Calculated properties

| Formula | Space group | System | Theory | DOS within ~0.4 eV of E<sub>F</sub> [states/eV per atom] |
|---|---|---|---|---|
| Ta2PdS6 | C2/m | In substituting for Pd, 1 in 5 | LDA | 0.136 |